At the r2SCAN+rVV10 level, the band of the bend of CH bonded to two C and Hf (mixed with the C-C stretch of CH bonded to two C and Hf; the highest in wavenumber of 6 such; 4 modes per cell) at the reacting site after the step O-H* + HfCp2Cl2 → O-Hf(C5H5)2Cl* + HCl on hydroxylated α-cristobalite SiO₂(101) (single silanols, 4.9 OH/nm²) (simulation cell of 1.6 nm²) (remark: not checked against measurements; the product may have lower forms) shows an IR intensity per cell from the dynamic dipole normal to the surface of 3.4 km/mol.